Computed values

Cs4Ag2PBi (Amm2) by WC => hole mass (harmonic mean over directions) 1.115 m_e
MgTiF₆ (magnesium titanium fluoride) (Fm3̄m, no. 225) by TASK (remark: doubtful) => hole mass (harmonic mean over directions) 3.230 m_e
Al₆Se₅S (P3m1, no. 156), -3% biaxial strain in the (0001) plane by r²SCAN+D3(BJ) => hole mass (harmonic mean over directions) 0.592 m_e, energy relative to the unstrained cell 18.70 meV/atom, mean in-plane stress, positive in tension -4.277 GPa
Sc₂GeO₅ (C2/c, no. 15), +2% uniaxial strain along [010] by AM05 (remark: doubtful) => hole mass (harmonic mean over directions) 2.678 m_e